First-principles data

PBE gives HfZr3O8 in Cmmm (on the lattice of HfSn3O8) a directional harmonic mean hole mass ⟨1/mh*⟩⁻¹ of 1.973 m_0. optB88-vdW gives rhombohedral NaLiTa2O6 in R3 a directional harmonic mean hole mass ⟨1/mh*⟩⁻¹ of 2.634 m_0. optB88-vdW predicts that an isolated sheet of Sb2S3 (+1.5% biaxial strain in its plane) has a directional harmonic mean hole mass ⟨1/mh*⟩⁻¹ of 1.967 m_0. r²SCAN predicts that rhombohedral PbSb2O6 in R-3m (at 1.5 GPa) has a directional harmonic mean hole mass ⟨1/mh*⟩⁻¹ of 4.442 m_0. r²SCAN predicts that CsLi3S2 in P-3m1 (+1% biaxial strain in the (0001) plane) has a directional harmonic mean hole mass ⟨1/mh*⟩⁻¹ of 2.658 m_0. PBEsol predicts that orthorhombic MgSn2O5 in Cmcm (remark: doubtful) has a directional harmonic mean hole mass ⟨1/mh*⟩⁻¹ of 1.454 m_0. PBEsol predicts that rhombohedral Al2CS in R3m (-3.6% biaxial strain in the (0001) plane) (remark: doubtful) has a directional harmonic mean hole mass ⟨1/mh*⟩⁻¹ of 0.521 m_0. PBE predicts that monoclinic ScInAl4N6 in Cm (+1.5% biaxial strain in the (001) plane) (remark: doubtful) has a directional harmonic mean hole mass ⟨1/mh*⟩⁻¹ of 1.078 m_0.